Computed values

solid C16H41N3Si3 (SMILES CC(C)N=C(N(C(C)C)[Si](C)(C)C)N([Si](C)(C)C)[Si](C)(C)C), molecular crystal, space group P-1, 2 formula units per primitive cell | r2SCAN-D4//rev-vdW-DF2 (remark: the same calculation in rev-vdW-DF2 missed its lab check on differences between like compounds) | vibrationless sublimation energy Δ_subE at 0 K: 99.0 kJ mol⁻¹ | subl. enthalpy (298 K, ΔE_static − 2RT approximation): 94.0 kJ mol⁻¹ | D4 dispersion contribution to the static sublimation energy: 76.5 kJ mol⁻¹